Simulation summary

| formula | space group | theory | result |
|---|---|---|---|
| tetragonal Ra2HfSe4 | I4/mmm | r2SCAN+rVV10 shifted to the HSE06 gap | calculated absorption threshold measured from the band-gap energy 0.18 eV; photon energy at which the direct absorption coefficient reaches 10 μm⁻¹ 2.52 eV; direct optical absorption coefficient α at λ = 589 nm 1.3 per μm; photovoltaic efficiency limit of a 0.5 μm film from direct optical transitions 24.4 % |
| trigonal Y3Cu2Ga | P-3m1 | DFT (r2SCAN) | average Bader charge of Y 1.52 e; average Bader charge of Cu -1.42 e; average Bader charge of Ga -1.72 e |